Computed values

compound	space group	theory	remark	enthalpy of mixing ΔH$_{mix}$ from the Cm end members Hf$_2$Nb$_3$CN$_4$ and Hf$_2$Ta$_3$CN$_4$ [meV per atom]
Hf$_2$TaNb$_2$CN$_4$	Cm	PBEsol	doubtful: the cell and its end members may not have kept one structure	-9.501